Task: estimate the HSE06 result for Ag2O4P (#139).
Answer: computed VBM–CBM gap 0.00 eV

Task: estimate the r2SCAN result for In5Mg8Rh (#82).
Answer: mean Bader charge on magnesium atoms 1.42 e, mean Bader charge on rhodium atoms -4.32 e and mean Bader charge on indium atoms -1.41 e